Computed values

Formula, Space group, System, Method, Remark, Result, lab value
Ti5CrN6(0 1 0) slab, C2/m, 4.4 Å thick, HSE, not the ground state, density of states within about 0.2 eV of the Fermi energy 0.261 states/eV per atom; spin polarisation near the Fermi level -57.37 %; maximum site-projected spin moment 2.335 μ_B, -
MoRu, C2, -, r²SCAN, -, atomic volume 14.6 A^3/atom, -
Sc5GeS5, C2/m, -, SG4, doubtful: it includes the strain energy of another functional's geometry, formation enthalpy -1.75 eV/atom, -
InAl2, P-3m1, -, r²SCAN, -, atomic volume 19.5 A^3/atom, -
SnS2 (tin disulfide), R-3m, "tin-site iron (Fe(Sn)) (site 1 of 2), on 1 of 12 sublattice sites", HSE, doubtful, computed maximum gap around the Fermi energy 0.796 eV, "undoped SnS2 (berndtite, P-3m1): band gap = 2.1 eV"
Ga3N2P, Cm, "S substituting for N (site 3 of 4), 1 in 12", r²SCAN, -, a-axis lattice constant 12.80 Å; unit-cell parameter b 3.459 Å; unit cell dimension c 8.155 Å; average nearest-neighbor distance at the 4-coordinate dopant site 2.346 Å; volume change per atom 3.987 %, -
Co2Al5, P63/mmc, "aluminum-site palladium (Pd(Al)) (next to 6 Al and 6 Co), on 1 of 20 sublattice sites", HSE, -, ΔE_sub 0.41 eV, -
Nb2CN, P3m1, "niobium-site tungsten (W(Nb)) (site 3 of 4), W doping level: 6.25%", r²SCAN+SOC, -, density of states within about 0.4 eV of the Fermi energy 0.376 states/eV per atom, -
Zr3Rh2AuAl3, P-62m, -, WC, -, density of states within about 0.4 eV of the Fermi energy 0.434 states/eV per atom, -
InGa2, Fd-3m, "Sn substituting for Ga, 1 in 16", HSE12s, doubtful, density of states within about 0.4 eV of the Fermi energy 0.406 states/eV per atom, -
Na5LiBi2O8, Cmmm, -, HLE16, -, median ħω of optical transitions 4.632 eV, -
Ti9VSi6, P312, "neutral missing titanium atom (Va(Ti)) (site 3 of 4), 32-atom host supercell, chemical potentials taken from the elemental phases", r²SCAN, -, formation enthalpy 3.33 eV, -
Y3Sc7, C2/m, -, DFT-LDA, -, computed energy gap 0.00 eV, -
BeCu2SiSe4, I-42m, -, optB88-vdW, -, computed maximum gap around the Fermi energy 0.672 eV; computed E_LUMO − E_HOMO 0.672 eV, -
Y3PSb2(1 0 0) slab, I4/mmm, 8.4 Å thick, MACE-MPA-0 (machine-learned potential), -, specific surface energy 1.01 J/m², -
MoAl, P4/nmm, -, GGA-PBEsol, -, formation enthalpy -0.23 eV/atom, -
Hf8CN7, P2/m, "neutral missing nitrogen atom (v(N)) (site 4 of 5), 32-atom host supercell, chemical potentials taken from the elemental phases", r²SCAN, doubtful, formation enthalpy 3.62 eV, -
Ti4MoIr5, P4/mmm, "(110) surface, 4.0 Å film", HSE, -, computed energy gap 0.00 eV, -
HfTi4N, P-1, "titanium-site vanadium (14-fold site), on 1 of 24 sublattice sites", GGA-PBEsol, -, density of states within about 0.4 eV of the Fermi energy 0.950 states/eV per atom, -
TiVO3, P21/m, -, GGA-PBEsol, -, magnetic moment per atom 0.06 μB/atom, -
LiSc2RuO6, P21/c, -, r²SCAN, not the ground state, a-axis lattice constant 5.018 Å; unit-cell parameter b 5.321 Å; unit cell dimension c 9.048 Å, -
KYTe2(10-10) slab, R-3m, 10.2 Å thick, r²SCAN, -, computed energy gap 0.00 eV, -
CaLaPdAg, Pm, -, r²SCAN, -, atomic volume 26.1 A^3/atom, -
Ga5PAs3Sb, R3m, -, B1WC, -, computed maximum gap around the Fermi energy 0.497 eV; computed E_LUMO − E_HOMO 0.497 eV, -